Compound; Space group; Functional; Volumetric mass density [g cm⁻³]; Energy relative to the most stable decomposition products [meV per atom]; Atomization energy per atom [eV atom⁻¹]
V4O3(PO4)2; P-1, triclinic; r2SCAN+rVV10; 4.16; -10; 6.06